First-principles data

Compound	Symmetry	System	Theory	Remark	Result
tetragonal AlFeMn	I4mm	-	r²SCAN-L	-	D(E) averaged from about 0.2 eV below to about 0.2 eV above E_F 0.792 states/eV per atom; mean magnitude of the group velocity on the Fermi surface 2.319 10⁵ m/s; spin polarization near the Fermi level -12.58 %; highest spin moment of any atom 1.205 μ_B
tetragonal CoRuSc4	I422	at 8 GPa	AM05	-	D(E) averaged from about 0.2 eV below to about 0.2 eV above E_F 1.014 states/eV per atom
hexagonal CuMg3Si2Y3	P-62m	-	HSE06	-	D(E) averaged from about 0.2 eV below to about 0.2 eV above E_F 0.156 states/eV per atom
tetragonal Pt8Zr	I4/mmm	-	PBEsol	-	D(E) averaged from about 0.2 eV below to about 0.2 eV above E_F 0.909 states/eV per atom; G_VRH 96.15 GPa; Young's modulus E in the Hill approximation 257.6 GPa; elastic constant C11 410.2 GPa; elastic constant C12 170.4 GPa; elastic constant C13 222.4 GPa
tetragonal GaMn2Ta	P4/mmm	biaxially strained by +3.6% in the (001) plane, cell otherwise fixed	rMS-RPBEl	-	D(E) averaged from about 0.2 eV below to about 0.2 eV above E_F 0.711 states/eV per atom; mean magnitude of the group velocity on the Fermi surface 2.839 10⁵ m/s; spin polarization near the Fermi level 17.77 %; highest spin moment of any atom 2.509 μ_B
tetragonal GaNi5P	P4/mmm	-	optB88-vdW	-	D(E) averaged from about 0.2 eV below to about 0.2 eV above E_F 0.200 states/eV per atom
cubic Co2Ta	Fd-3m	-	PBEsol	-	D(E) averaged from about 0.2 eV below to about 0.2 eV above E_F 1.400 states/eV per atom; spin polarization near the Fermi level -16.27 %; highest spin moment of any atom 0.308 μ_B
orthorhombic AuEu	Cmcm	-	PBEsol	doubtful: the average over energy may be far from the value at the Fermi level itself, and can even change the other way	D(E) averaged from about 0.2 eV below to about 0.2 eV above E_F 2.331 states/eV per atom
trigonal N3NbTaV	P3m1	biaxially strained by +1.5% in the (0001) plane, cell otherwise fixed	HSE06	-	D(E) averaged from about 0.2 eV below to about 0.2 eV above E_F 0.031 states/eV per atom
Mn2Co4SiGe	P4/mmm	+2% biaxial strain in the (001) plane, other dimensions held	r2SCAN	-	D(E) averaged from about 0.2 eV below to about 0.2 eV above E_F 0.320 states/eV per atom; spin polarization near the Fermi level 80.79 %; highest spin moment of any atom 3.347 μ_B; strain energy 12.83 meV atom⁻¹; half-trace of the in-plane stress tensor (compression negative) 8.937 GPa
monoclinic BaO4	P2/m	-	rev-vdW-DF2	doubtful: the cell isn't fully relaxed	D(E) averaged from about 0.2 eV below to about 0.2 eV above E_F 0.783 states/eV per atom
Bi2Te3-type indium(III) telluride	-	uniaxial strain ∥ [11-20]: +1.5%	HSE06+D3(BJ)	-	D(E) averaged from about 0.2 eV below to about 0.2 eV above E_F 0.171 states/eV per atom; strain energy 1.305 meV atom⁻¹; tension-positive uniaxial stress 0.943 GPa
trigonal CrMoN4V2	P-3m1	-	PBEsol	-	D(E) averaged from about 0.2 eV below to about 0.2 eV above E_F 0.379 states/eV per atom
orthorhombic AgMoRu5W	Amm2	(001) in-plane biaxial strain of +2.4%	r2SCAN	doubtful: the average over energy may be far from the value at the Fermi level itself, and can even change the other way	D(E) averaged from about 0.2 eV below to about 0.2 eV above E_F 0.754 states/eV per atom
hexagonal Mg3Si2Y3Zn	P-62m	-	PBEsol	-	D(E) averaged from about 0.2 eV below to about 0.2 eV above E_F 0.500 states/eV per atom; G_VRH 54.46 GPa; Young's modulus E in the Hill approximation 130.6 GPa; elastic constant C11 132.7 GPa; elastic constant C12 29.47 GPa; elastic constant C13 51.71 GPa
hexagonal CaNi3Si2	P6/mmm	(10-10) in-plane biaxial strain of +1%	PBEsol	-	D(E) averaged from about 0.2 eV below to about 0.2 eV above E_F 0.629 states/eV per atom; strain energy 2.351 meV atom⁻¹; half-trace of the in-plane stress tensor (compression negative) 2.810 GPa